Within r²SCAN, monoclinic W$_{2}$N$_{3}$ (ditungsten trinitride) (Cm) is found to have a formation energy of -0.56 eV per atom. tetragonal Nd$_{2}$NiO$_{4}$ (P4$_{2}$/ncm) was studied in r2SCAN+U, where its formation energy equals -2.97 eV per atom.